Calculations on a surface Hf atom (bonded to 6 O, and to O of the adsorbate; 2.0 Å below the adsorbate-free surface's top heavy atom) beside the adsorbed product of the step O-HfI3* + H2O → O-HfI2(OH)* + HI (earlier: HfI4 binds at O-H and loses I as HI) on OH-terminated m-HfO2(-111) (terminal OH: 2.3 nm⁻², bridging OH: 2.3 nm⁻²) (coverage 0.76 × 10¹⁴ cm⁻²) with r2SCAN on r2SCAN+rVV10 geometries (remark: the product may have lower forms) yield a Bader charge on Hf in the ground state of 2.65 e and a final-state Bader charge of Hf, including the core-hole charge of 2.79 e.